Simulation summary

Compound & Symmetry & System & Functional & Remark & Result \\
\hline
SiH2(NHtBu)2 adsorbed on bare α-Al2O3(0001) & - & not dissociated, surface concentration 0.73E14 cm-2 & RPBE-D3//r2SCAN+rVV10 & not checked against measurements; partly dissociated, with a bond stretched by over 18%; a bond of the surface opens & energy of adsorption, negative when adsorption is favorable -3.07 eV \\
the gas-phase dissociative electron attachment e⁻ + MoS3 → MoS2⁻ + S & - & - & CCSD(T)//ωB97X-D3(BJ) & not checked against measurements; a large triples correction & thermochemical threshold at 0 K 1.77 eV \\
amorphous MoO3 with 4.1 OH per nm² (a model of molybdenum's native oxide) & - & reaction O-H* + Mo(NtBu)2(NMe2)2 → O-Mo(NtBu)2(NMe2)* + HNMe2 (Mo(NtBu)2(NMe2)2 = bis(tert-butylimido)bis(dimethylamido)molybdenum), 1.46 nm² cell, gas at 10 Pa & transition-state theory on r2SCAN+rVV10 & this method missed its lab check on sticking probabilities; an electron probably moves on adsorption; an upper limit; no saddle was found; one patch of a glass that a learned potential made; the adsorbed molecule is an ion & log10 of the site-normalized net reaction rate in s⁻¹ at 150 °C, with competing channels neglected 4.2; log10 of the site-normalized net reaction rate in s⁻¹ at 250 °C, with competing channels neglected 4.1; log10 of the site-normalized net reaction rate in s⁻¹ at 350 °C, with competing channels neglected 4.1; log10 of the site-normalized net reaction rate in s⁻¹ at 450 °C, with competing channels neglected 4.0 \\
monoclinic HfO2 & - & point defect W_i, charge -3, spin 1/2, about C1 symmetry, nucleus: Hf with 7 O at 2.10 to 2.27 Å and 1 W at 2.57 Å, 2.57 Å from the atom with the most spin & r2SCAN on HSE06 geometries & this charge is never the stable one & Voronoi atomic spin population ρ 0.162 electrons \\
AlH(CH3)2Cl* ⟶ Al(CH3)2Cl* + H* at the Al-terminated (110) facet of γ-phase TiAl & - & - & rev-vdW-DF2 & this method puts whole depositions too far uphill; a bond is so stretched that an adsorbate may be little more than its pieces & reaction energy with each species adsorbed separately -0.48 eV \\
an extra K atom in amorphous SiOₓ with x = 1.5 & - & charge +1, mean over cells & DFT-r2SCAN & the glass is a bond-switching model & N↑ − N↓ in the initial state of migration 0 Bohr magnetons; nearest-neighbor distance of K in the initial state of migration 2.78 Å; lattice strain energy of the amorphous network before the migration jump 0.26 eV \\
non-crystalline SiO2 with 4.1 surface OH groups per square nanometer & - & reaction O-H* + HfCp(NMe2)3 → O-Hf(C5H5)(NMe2)2* + HNMe2 (HfCp(NMe2)3 = (cyclopentadienyl)tris(dimethylamido)hafnium) at a full inhibitor layer of 2,2,6,6-tetramethyl-3,5-heptanedione (enol) (bound by Hthd + OH* → C11H19O2* + H2O; 1.4 per nm²), supercell area of 1.45 nm² & r2SCAN+rVV10 & not checked against measurements; one patch of a glass that a learned potential made; the reference layer relaxed to a lower form; the slab has a lower form & ETS relative to the separated reactants 0.40 eV; energy barrier with respect to the adsorbed state 1.28 eV; change in transition-state energy on inhibition, inhibited minus uninhibited, most favourable site on each surface 1.99 eV; ΔE, separated reactants → adsorbed products 0.10 eV; ΔE, separated reactants → separated products -0.23 eV \\
AlN & - & point defect W_i & DD-RSH-CAM & a lower state may be missing; a further charge may be stable; this method missed its lab check & lower end of the stable charge-state range 0.00 e \\
Gd-doped wurtzite AlN with Gd on 33.3% of cation sites & - & (0001) film, εxx = εyy = -3%, single SQS cell (Al32Gd16N48) & r2SCAN+rVV10 & - & (Z*11 + Z*22)/2 of Al, mean, with axis 3 along c 2.62 e; mean Born dynamical charge of Al along [0001] or [001] (c axis) 2.74 e; (Z*11 + Z*22)/2 of Gd, mean, with axis 3 along c 3.29 e; mean Born dynamical charge of Gd along [0001] or [001] (c axis) 3.34 e; (Z*11 + Z*22)/2 of N, mean, with axis 3 along c -2.84 e; mean Born dynamical charge of N along [0001] or [001] (c axis) -2.94 e \\
amorphous phase of InGaZnO4 (3 K/ps quench) & - & Ga atom (bonded to 4 O; 3.90 Å from the defect) at interstitial H (charge -1; as a hydroxyl; nearest metals Ga at 2.5 Å, Zn at 2.5 Å, In at 2.6 Å, In at 2.6 Å and Zn at 3.3 Å) & LAK on r2SCAN geometries & such values missed their lab check; a learned potential made the glass; it may ionize in a larger cell; metals trap two of the electrons, and in HSE06 such forms are almost never as stable as charge +1 & ⁷¹Ga quadrupolar coupling constant C_Q 18.1 MHz \\
near-interface O dangling bond back-bonded to three Hf for amorphous HfO2 on monolayer MoS2 & - & 1.8 Å into the amorphous HfO2 from interface 1, total charge 0, reaction: O-H + H′2 → O-H′ + HH′ & r2SCAN+rVV10 + transition-state theory with a kT/h prefactor & one path at one site in one model; not checked against measurements & order of magnitude, log10(k/s⁻¹), of the forward rate with zero-point vibrational energy correction at 125 °C 0.6; order of magnitude, log10(k/s⁻¹), of the forward rate with zero-point vibrational energy correction at 400 °C 5.9; decadic logarithm of the ZPVE-corrected rate constant of the reverse reaction in s⁻¹ at 125 °C 1.6; decadic logarithm of the ZPVE-corrected rate constant of the reverse reaction in s⁻¹ at 400 °C 6.4 \\
B-doped wurtzite Al0.67Sc0.33N with B on 16.7% of cation sites & - & (0001) layer under equibiaxial strain of 0%, one Al24Sc16B8N48 special quasi-random cell, domain-wall-free polarity inversion through the h-BN-like layered structure & DFT-PBEsol & - & ferroelectric polarization Ps along c, half of the total reversal 2P_s 99.0 μC/cm² \\
amorphous In-Ga-O with In:Ga = 2:1 & - & Ga atom (bonded to 6 O; 3.96 Å from the defect) at interstitial H (charge -1; as H on metal; nearest metals In at 1.8 Å, In at 2.2 Å, Ga at 2.3 Å, In at 2.6 Å and Ga at 3.5 Å) & LAK on r2SCAN geometries & such values missed their lab check; a learned potential made the glass; usually not the lowest form at this charge & ⁷¹Ga quadrupolar coupling constant C_Q -17.3 MHz \\
the gas-phase dissociation Et2S⁺ → CH3CHSCH2CH3 + H⁺ & - & parent molecule: diethyl sulfide & ωB97M-V//ωB97X-D3(BJ) & not checked against measurements & energy change on dissociation at 0 K 9.04 eV \\
amorphous In_3Si_1Zn_2O_x & - & - & DFT-HSE06 & a learned potential made the glass; not checked against measurements; this method's gaps are too narrow, to judge by measurements on In-Ga-Zn oxides; larger cells give narrower gaps & calculated gap measured between the tail states 2.52 eV \\
amorphous InGaZnO_x (In/Ga/Zn molar ratio 5/1/3) & - & O atom (bonded to 1 In and 3 Zn; 3.35 Å from the defect) at interstitial H (charge +1; as a hydroxyl; nearest metals Zn at 2.6 Å, In at 2.8 Å, Zn at 2.8 Å, In at 2.9 Å and Ga at 3.0 Å) & HSE06 on r2SCAN geometries & such values missed their lab check; a learned potential made the glass; includes a lasting rearrangement of the glass & electric quadrupole coupling constant C_Q of the O-17 nucleus 2.17 MHz \\
isolated neutral Al–Re atom pair & - & lowest state found, impact parameter b = 0, vs. Ecm & scalar-relativistic CCSD(T) & not checked against measurements; lacks spin-orbit coupling, which matters here & minimum interatomic separation R_min in a collision at 1 eV 1.915 Å; minimum interatomic separation R_min in a collision at 3 eV 1.786 Å; minimum interatomic separation R_min in a collision at 10 eV 1.566 Å; minimum interatomic separation R_min in a collision at 30 eV 1.316 Å; minimum interatomic separation R_min in a collision at 100 eV 1.033 Å \\
Al & Fm-3m & cleavage through a sheet of Se on Al sites in the (111) plane, 3.63 Se per nm² or 1 per 4 primitive cells of the plane, neutral cell, cut between atomic planes 2.30 Å apart & DFT-r2SCAN & not checked against measurements & change in unrelaxed cleavage energy per Se atom with respect to the pristine crystal -1.13 eV; theoretical cohesive strength for rigid-block separation 8.19 GPa; relative change in peak traction with respect to the pure crystal -39.9 % \\
zinc blende GeSi & - & point defect O_Ge, host modeled as ordered, neutral charge state, relaxed off-site geometry similar to O_i + neighboring vacancy, 1E20 defects/cc & PBEsol (partly with r2SCAN force constants) + T-matrix and Boltzmann transport & the same calculation in r2SCAN missed its lab check; from a small supercell, whose images affect the defect strongly; the real, disordered material conducts heat much less well; sensitive to a small gap between the defect's levels & relative decrease in lattice thermal conductivity κL at 300 K 71 %; defect-induced thermal resistivity at 300 K 23 m K/kW \\
V_As centre in the near-interface region of Al2O3 on cation-terminated In0.5Ga0.5As(001) & - & in In0.5Ga0.5As, 1.9 Å from Al2O3/In0.5Ga0.5As interface 2, lower cation-terminated In0.5Ga0.5As(001) face, site coordinated by 2 Ga and 2 In & DFT-HSE06 & one site in one model; includes a wider rearrangement of the stack; the defect moves or rebonds away from this site; this method missed its lab check & U_eff (q = +2) -0.58 eV; U_eff (q = +1) 1.01 eV \\
interstitial Rh atom in a-SiC:H with 42% H & - & net charge 0, mean of per-cell minimum-energy sites & DFT-r2SCAN & not checked against measurements; the glass is a bond-switching model; charge or spin leaves the guest in some cells & solution energy relative to bulk Rh 0.66 eV; E_sol vs. isolated Rh atom -4.75 eV \\
pristine Mo(110) & - & Si atom (in SiH; bonded to H, and to 3 Mo of the surface) of reacted SiH2Cl2 (split into SiH2 (on Mo) and 2 × Cl (on Mo)), adsorption density 0.89 nm⁻² & r2SCAN on r2SCAN+rVV10 geometries & other products may be lower & Bader charge on Si in the ground state 0.75 e; atoms-in-molecules (AIM) charge on Si with the core vacancy present and its charge counted -0.09 e; core-hole-induced increase in the adsorbate's Bader electron count (overestimates CT) 1.51 \\
lone Pb atom on free-standing defective graphene with a two-atom vacancy & - & - & rev-vdW-DF2 on r2SCAN+rVV10 geometries & not checked against measurements; the highest hop lies on one face, not in the crossing; leaving the opening costs more & through-plane migration barrier across the sheet from the deepest site 1.07 eV \\
adsorbed TiNCl3 on N/Ti-terminated TiN(100) & - & - & rev-vdW-DF2 & this method missed its lab check & formation energy relative to Ti(s), HCl(g), NH3(g) and H2(g) -6.59 eV \\